Computed values

V (Im-3m), Cl migration by the interstitial mechanism, at the highest saddle for diffusion in three dimensions, Cl next to 8 V
functional: DFT-r2SCAN
remark: run without spin, though r2SCAN would give the crystal moments
vibrational energy ħω of Cl in the fixed host (lower of two modes across the path): 51 meV
vibrational energy ħω of Cl in the fixed host (higher of two modes across the path): 51 meV

TiSi2O6 in the amorphous state, reaction Si-O + NH3 → Si-NH2 + H-O of one molecule with one Si-O bond, single reaction site chosen for low E_product, 1.61 Å bond, first shell of attacked Si: 4 O, of leaving O: 1 Si and 1 Ti, θ(Si–O–Ti) = 159°
functional: r²SCAN+rVV10
remark: barely checked against measurements; a learned potential made the glass; other bonds change too; probably about 0.2 eV too low, to judge by coupled cluster on molecules; the search is unsure in glasses with a metal; the highest of 3 saddles; includes a lasting rearrangement of the glass
transition-state energy (relative to the free gas and the empty glass): 0.00 eV

bare monoclinic HfO2(-111), recoil ejection of O from the surface, kick along the outward normal to the O atom, which has 4 O-Hf bonds to the surface and lies 1.94 Å below the highest atom, 1.31 nm² cell at 0 K
functional: PBEsol on r²SCAN geometries
remark: not checked against measurements
frozen-atom removal energy (to take neutral O far away with every atom frozen): 9.79 eV

hydroxylated α-Al2O3(0001), with 15.3 bridging OH per nm², reaction O-Ta(NtBu)(NEt2)2* + H2O → O-Ta(NtBu)(NEt2)(OH)* + HNEt2 (co-reactant's ligand exchange; following O-H* + Ta(NtBu)(NEt2)3 → O-Ta(NtBu)(NEt2)2* + HNEt2; the grafted Ta is bonded to one O and two OH of the surface), 1.37 nm² cell
functional: transition-state theory on HSE06-D3(BJ)//r²SCAN+rVV10
remark: r2SCAN+rVV10 missed its lab check on barriers; a higher saddle may lie on the way; a lower path may exist
log10 of the rate of crossing the barrier in s⁻¹ (from the gas at 1 Torr, per free site, 100 °C): -7.4
log10 of the rate of crossing the barrier in s⁻¹ (from the gas at 1 Torr, per free site, 200 °C): -5.4
log10 of the rate of crossing the barrier in s⁻¹ (from the gas at 1 Torr, per free site, 300 °C): -4.1
log10 of the rate of crossing the barrier in s⁻¹ (from the gas at 1 Torr, per free site, 400 °C): -3.2
log10 of the rate constant of crossing the barrier in s⁻¹ (from the adsorbed state, 100 °C): -5.8
log10 of the rate constant of crossing the barrier in s⁻¹ (from the adsorbed state, 200 °C): -2.0

Ir(210) surface (Fm-3m), bulk cleaved between atomic layers separated by 0.86 Å, 15.5 Å slab, 1×1 in-plane cell, outermost Ir after relaxation
functional: DFT-r2SCAN
outward displacement from the bulk site: -0.17 Å
lateral displacement from the bulk site: 0.00 Å
Bader charge: -0.06 e
shortest Ir-Ir distance: 2.582 Å

amorphous In-Ga-Zn oxide (In:Ga:Zn = 1:3:2), O atom (bonded to 2 In and 1 Ga; 2.81 Å from the defect) at an O vacancy (charge +2; the missing O was bonded to 1 In, 1 Ga and 2 Zn; nearest metals Ga at 2.0 Å, Zn at 2.1 Å, Zn at 2.5 Å, In at 2.7 Å and Ga at 3.5 Å)
functional: LAK on r²SCAN geometries
remark: such values missed their lab check; a learned potential made the glass; includes a lasting rearrangement of the glass
quadrupole coupling C_Q of ¹⁷O: 3.78 MHz

the reactant complex of the gas-phase ligand exchange Pt(CH2CHCH2)2 + Si2H6 → PtH(CH2CHCH2) + CH2CHCH2SiH2SiH3, singlet
functional: ωB97X-D3(BJ)
Si-C distance (bond that the reaction forms): 2.88 Å
Si-C Mayer bond order (bond that the reaction forms): 0.17

the gas-phase protolysis AlH2F + H2 → AlH3 + HF
functional: r²SCAN-D4//ωB97X-D3(BJ)
reaction enthalpy at 298 K: 184.9 kJ/mol

oxidative addition (OA) saddle point of the gas-phase reaction IrCl3 + N2H4 → Ir(NH2)2Cl3, step 2 of the 2-step singlet mechanism
functional: ωB97X-D3(BJ)
magnitude of the imaginary frequency: 60 cm-1
total Hirshfeld charge on the first reactant's atoms: -0.46 e

amorphous Ga-Zn oxide (Ga:Zn = 1:1), O atom (bonded to 2 Ga and 1 Zn; 2.69 Å from the defect) at interstitial H (charge +1; as a hydroxyl; nearest metals Zn at 2.2 Å, Ga at 2.3 Å, Zn at 2.4 Å, Zn at 2.6 Å and Ga at 2.6 Å)
functional: LAK on r²SCAN geometries
remark: such values missed their lab check; a learned potential made the glass
quadrupole coupling C_Q of ¹⁷O: 5.82 MHz

c-BN, pair made of a H interstitial defect and B-site Si, charge +1, spin 1/2, about C3v symmetry, nucleus: B with 4 N at 1.53 to 1.60 Å and 1 H at 1.60 Å, 1.6 Å from the atom with the most spin, mean of 3 alike
functional: DD-PBE0 on HSE06 geometries
remark: this charge is never the stable one
isotropic ¹¹B hyperfine coupling a: 13.0 MHz
axial ¹¹B hyperfine coupling b (A∥ = a + 2b): 1.70 MHz
quadrupole coupling eQVzz/h of ¹¹B: -0.59 MHz
net spin on the atom (in its Voronoi cell): 0.002 electrons

gaseous Se(CF3)Cl, name: chloro(trifluoromethyl)selenium
functional: G0W0@ωB97X-D3(BJ)//ωB97X-D3(BJ)
binding energy of occupied level 1 (counted from the highest, with levels of like energy grouped): 9.9 eV
binding energy of occupied level 2 (counted from the highest, with levels of like energy grouped): 12.0 eV
binding energy of occupied level 3 (counted from the highest, with levels of like energy grouped): 13.2 eV
binding energy of occupied level 4 (counted from the highest, with levels of like energy grouped): 13.7 eV
binding energy of occupied level 5 (counted from the highest, with levels of like energy grouped): 14.4 eV
binding energy of occupied level 6 (counted from the highest, with levels of like energy grouped): 15.7 eV

Ga(CH3)3 + PH3 → Ga(CH3)2(PH2) + CH4 protolysis transition state in the gas phase, S = 0 pathway
functional: ωB97X-D3(BJ)
magnitude of the imaginary frequency: 1343 cm-1
Ga-H distance (additional bond between the two reactants): 1.73 Å
Ga-H Mayer bond order (additional bond between the two reactants): 0.22
total Hirshfeld charge on the first reactant's atoms: 0.03 e

amorphous Zn2SiO4, reaction Zn-O + CH3OH → Zn-OCH3 + H-O of one molecule with one Zn-O bond, at one 2.11 Å bond picked as typical, with the attacked Zn bonded to 4 O, and the leaving O to 1 Si and 3 Zn at angles of 83°, 85° and 125° to the bond
functional: transition-state theory on r²SCAN+rVV10
remark: not checked against measurements; a learned potential made the glass; other bonds change too; includes the molecule's move from another atom, where it may react more easily; a higher saddle may lie on the way; no tunnelling or back reaction
log10 of the prefactor in s⁻¹ (including the zero-point term, 25 °C): 14.6
log10 of the prefactor in s⁻¹ (including the zero-point term, 400 °C): 13.6

α-quartz SiO2(10-10) at 7.6 vicinal silanol groups/nm², etch step (*O)2Si(OH)2 + H2O(g) → (*O)Si(OH)3 + *OH (H2O breaking the Si-O back bond, with a neighbouring group of the surface as the proton's relay; once the site has reacted with 1 H2O), 1.31 nm² supercell
functional: transition-state theory on HSE06-D3(BJ)//r²SCAN+rVV10
remark: r2SCAN+rVV10 missed its lab check on barriers; a higher saddle may lie on the way
log10 of the rate of crossing the barrier in s⁻¹ (from the gas at 1 Torr, per free site, 25 °C): -17.5
log10 of the rate of crossing the barrier in s⁻¹ (from the gas at 1 Torr, per free site, 250 °C): -9.7
log10 of the rate of crossing the barrier in s⁻¹ (from the gas at 1 Torr, per free site, 600 °C): -5.4
log10 of the rate constant of crossing the barrier in s⁻¹ (from the adsorbed state, 25 °C): -16.9
log10 of the rate constant of crossing the barrier in s⁻¹ (from the adsorbed state, 250 °C): -4.8
log10 of the rate constant of crossing the barrier in s⁻¹ (from the adsorbed state, 600 °C): 1.7

(Be, Ge)-codoped w-AlN with Be on 12.5% and Ge on 12.5% of cation sites, cell relaxed to zero stress, single Al36Be6Ge6N48 SQS, all units switched together via the layered hexagonal phase
functional: HSE06 on r²SCAN+rVV10 geometries
remark: not checked against measurements
switching barrier: 289.3 meV per formula unit

4H-SiC, pair made of Si-site vanadium and a Si-on-C antisite defect, 4H polytype, charge 0, Cs but nearly C3v symmetry, atom: the defect's Si, with 3 Si and 1 V as neighbours
functional: RPBE at r²SCAN's lattice
single-atom (Einstein) wavenumber (stiffest axis, with all other atoms held): 468 cm-1

Si, pair made of a substitutional Bi impurity and a substitutional Au impurity, charge +1, spin 3/2, about C3v symmetry, nucleus: Si with 4 Si at 2.34 to 2.36 Å, 6.4 Å from the atom with the most spin, mean of 3 alike
functional: r²SCAN on HSE06 geometries
remark: the ground state is unsure; the isotropic part lacks core polarization
isotropic ²⁹Si hyperfine coupling a: -2.88 MHz
axial ²⁹Si hyperfine coupling b (A∥ = a + 2b): -1.24 MHz

Se-site As in free-standing 1T-SnSe2 single layer
functional: dielectric-dependent range-separated hybrid r²SCAN
remark: the same atoms are lower as another defect; one charge is never the lowest in HSE06 (negative U); such values missed their lab check
transition level above valence band (+1/0): 1.36 eV
transition level below conduction band (+1/0): 1.00 eV
transition level relative to the vacuum level (+1/0): -5.68 eV

Os (P63/mmc), Be impurity
functional: DFT-r2SCAN
remark: this method missed its lab check on differences between solutes
equilibrium activation energy of diffusion by vacancies, from its most stable site: 5.43 eV

a-Ga-Zn-O (cation ratio Ga:Zn = 5:1), O atom (bonded to 3 Ga at 1.85 to 1.95 Å), quenched sample no. 3, free of defects
functional: DFT-r2SCAN
remark: such values missed their lab check; a learned potential made the glass
quadrupole coupling C_Q of ¹⁷O: 4.94 MHz
field-gradient asymmetry η: 0.35

post-reactive complex for RuOF4 + TiCl4 → RuOClF3 + TiCl3F (ligand exchange, gas phase), S = 0
functional: PW6B95-D3(BJ)//ωB97X-D3(BJ)
remark: not checked against measurements
enthalpy at 298 K relative to the separated reactants: -82.0 kJ/mol

SiH4 adsorbed on a PtSi(011) slab (axes b < a < c), Si-terminated and precovered with 5.7 F per nm², 1.58 nm² surface supercell
functional: optB88-vdW//rev-vdW-DF2
remark: the same calculation in rev-vdW-DF2 missed its lab check on clean surfaces; the surface itself rearranges; the layer rearranges into a lower form than its reference; it may split as it lands
adsorption energy (negative if bound): -0.32 eV
change in adsorption energy from the clean surface (positive if weaker): -0.04 eV

Mg substituting for Al at the coincidence interface of Al-terminated θ-CuAl2(001) with two sheets of graphene, 1 solute atom/1.08 nm², supercell matching 3:20 surface cells, rotation θ = 15°, ε(graphene) = 3.5%, -0.4%
functional: r²SCAN+rVV10
remark: not checked against measurements; an idealized interface, with no sites tried inside the graphene
segregation energy from a substitutional site in bulk CuAl2 (negative if bound) (most stable site): -0.40 eV